DFT results

According to r²SCAN+D4, CdAs2 (I4_122, #98) (at 1.5 GPa) has a calculated VBM–CBM gap of 0.62 eV. When CdAs2 (I4122) at ambient pressure is measured, the band gap is 1.0 eV (298 K). At the DFT (LDA) level, Hg2Na (Fd-3m, #227) (remark: without LO-TO splitting) shows a top zone-centre optical mode of 154 cm^-1. According to DFT-PBEsol, YKS2 (R-3m, #166) (+0.75% biaxial strain in the (0001) plane) has a calculated direct band gap of 2.933 eV. At the TASK level, ZnK4As2 (R-3m, #166) (at 1 GPa) shows an effective mass of electrons of 0.37 m_0. At the PET-OMAD-S (machine-learned potential) level, cubic Rb2Se shows a B_0 of 15 GPa. At the DFT-PBE level, ordered In0.5Al0.5N (R3m, #160) shows a volume per atom of 13.3 Å³/atom. According to DFT-PBEsol, GaBAsSb (R3m, #160) (+1.6% biaxial strain in the (0001) plane) has a calculated direct band gap of 0.615 eV. According to DFT-r2SCAN, defect chalcopyrite Al2HgTe4 has an orientationally averaged effective hole mass (harmonic average) of 0.281 m_0.